DFT results

- Pt$_{2}$Si(101) slab (I4/mmm), outer planes as cut: Si/Pt/Pt/Si at depths of 0.0/0.8/2.5/3.3 Å, axes: 4.0 × 4.0 × 6.0 Å: RPBE//rev-vdW-DF2 (remark: not checked against measurements) surface energy γ (at mid-range chemical potentials) 1.5 J/m2
- thermal ALD of Rh on Rh(111) from Rh(cod)Cp, then CH3CH(CH3)OH, doses: 10 Pa for 2 s then 100 Pa for 10 s, with 5 s purges, cod: 1,5-cyclooctadiene: a mean-field microkinetic model on r²SCAN+rVV10//rev-vdW-DF2 (worse than guessing on published processes) (remark: this model missed its lab check; the model has no sink for the precursor's carbon, so any that stays limits growth; the slab's lower magnetic state isn't used; no growth of Rh, with solid C favoured; that may be false, as this functional puts deposition too far uphill) net per-cycle Rh growth at 100 °C 0.00 atoms/nm², net per-cycle Rh growth at 200 °C 0.00 atoms/nm², net per-cycle Rh growth at 300 °C 0.00 atoms/nm², net per-cycle Rh growth at 400 °C 0.00 atoms/nm²
- non-crystalline In–Ga–Zn oxide with [In]:[Ga]:[Zn] = 1:1:2, H atom (neighbours Zn at 1.66 Å (which has 4 O), Zn at 1.68 Å (4 O); nearest O at 2.49 and 2.65 Å) at interstitial H (charge -1; as H on metal; nearest metals Zn at 1.7 Å, Zn at 1.7 Å, Ga at 2.5 Å, Zn at 3.0 Å and Ga at 3.2 Å): LAK on r²SCAN geometries (remark: such values missed their lab check, which had only other elements; a learned potential made the glass; usually not the lowest form at this charge) ²H quadrupole coupling constant C_Q 0.065 MHz, electric field gradient asymmetry parameter 0.24
- interstitial H in amorphous InGaZnO4 of low density (5.24 g/cm³), 168-atom sample no. 6, Fermi level at the conduction band minimum, against ½H2: HSE06 (relaxed in HSE06) (remark: a learned potential made the glass; not checked against measurements) minimum E$_{form}$ over sites (q = -1, non-hydride structures omitted at q = -1) 0.18 eV